Computed values

Within r²SCAN+rVV10, a Sn dopant on a W site (next to 6 Te) in W<sub>2</sub>Mo<sub>2</sub>STe<sub>7</sub> (space group P3m1, no. 156) (1 in 6) (remark: doubtful: the moment doesn't fit the electron count, so bands are partly filled on this k-mesh) is found to have a calculated gap between filled and empty levels of 0.000 eV.